Calculated properties

InGaZnO4 in the amorphous phase, O atom (bonded to 1 In and 2 Ga; 3.54 Å from the defect) at interstitial H (charge +1; as a hydroxyl; nearest metals Zn at 2.5 Å, Ga at 2.5 Å, In at 2.6 Å, In at 3.4 Å and In at 3.4 Å)
functional: r²SCAN
remark: such values missed their lab check; a learned potential made the glass
¹⁷O C_Q: -3.74 MHz
electric field gradient asymmetry parameter: 0.61